First-principles data

Task: estimate the transition-state theory on RPBE with r²SCAN+rVV10's prefactor result for a single Cu adatom on Ir(111) covered by one pseudomorphic Ru layer (remark: not checked against measurements; the added element's arrangement is assumed).
Answer: single-path hopping rate in the most favorable direction at 25 °C 3.1e+10 s⁻¹ and single-path hopping rate in the most favorable direction at 100 °C 7.3e+10 s⁻¹